{"compound": "amorphous Al2O3 with 7.2 OH per nm²", "system": "reaction [C4H7O2]* + Mo(CO)6 → [C4H7O2]Mo(CO)5* + CO at a full inhibitor layer of butanoic acid (bound by nPrCOOH + OH* → C4H7O2* + H2O; 4.5 per nm²), 1.11 nm² cell", "method": "optB88-vdW//r2SCAN+rVV10", "remark": "not checked against measurements; one patch of a glass that a learned potential made; the slab has a lower form", "TS energy relative to separated reactants [eV]": 0.89, "barrier height measured from the adsorbed state [eV]": 1.53, "ΔEr for forming the adsorbed products from the non-interacting reactants [eV]": 0.65, "reaction energy from the separated reactants to the separated products [eV]": 0.76}